Crystal, Symmetry, Theory, Result, experiment
Cr₄Ga₈Li, "I4/mmm, #139", DFT (r2SCAN), ρ 6.15 g/cm³; decomposition energy (negative if stable) 37 meV per atom; cohesive energy 3.07 eV per atom; density of states at the Fermi level 0.36 per eV per atom, -
BBiO₃Ra₃, "R3m, #160", r2SCAN+rVV10, ρ 7.38 g/cm³; decomposition energy (negative if stable) 37 meV per atom; cohesive energy 5.17 eV per atom, -
PbS₂Sn, "Pmc2₁, #26", r2SCAN+rVV10, ρ 6.42 g/cm³; decomposition energy (negative if stable) -2 meV per atom; cohesive energy 3.78 eV per atom, "PbS2Sn (teallite, Pnma): density 6.501 g/cm³"
Th2SeS, R-3m, DFT (r2SCAN), ρ 9.61 g/cm³; decomposition energy (negative if stable) -1 meV per atom; cohesive energy 6.22 eV per atom; density of states at the Fermi level 0.70 per eV per atom, -
W2MoReC4, Pmm2, DFT (r2SCAN), ρ 14.12 g/cm³; decomposition energy (negative if stable) 15 meV per atom; cohesive energy 7.55 eV per atom; density of states at the Fermi level 0.16 per eV per atom, -
CaCs₂I₄, "I4/mmm, #139", r2SCAN+rVV10, ρ 3.87 g/cm³; decomposition energy (negative if stable) 28 meV per atom; cohesive energy 3.18 eV per atom, -
LiSbO3, Pnna, DFT (r2SCAN), ρ 5.42 g/cm³; decomposition energy (negative if stable) -51 meV per atom; cohesive energy 4.38 eV per atom, -
Ni₃Th₂, "Cmcm, #63", DFT (PBE), ρ 10.74 g/cm³; decomposition energy (negative if stable) 11 meV per atom; cohesive energy 5.82 eV per atom; density of states at the Fermi level 0.88 per eV per atom, -